{"compound": "MgTa2O6", "space_group": "C2/m", "method": "HLE16", "remark": "doubtful", "orientationally averaged effective hole mass (harmonic average) [m_e]": 3.807}